compound & case & method & Bader charge of the reacting W atom at the transition state [e] & Bader charge of the reacting Ta atom at the transition state [e] & Bader charge of the reacting N atom at the transition state [e] \\
\hline
clean tungsten (110) surface & reaction Ta(NtBu)(NMe2)3 → Ta(NtBu)(NMe2)2* + NMe2* (Ta(NtBu)(NMe2)3 = (tert-butylimido)tris(dimethylamido)tantalum) at a full inhibitor layer of aniline (bound by aniline → C6H6N* + ½ H2; 2.7 per nm²), less one molecule per cell,, 1.48 nm² cell & r²SCAN+rVV10 & 0.38 & 2.13 & -1.20 \\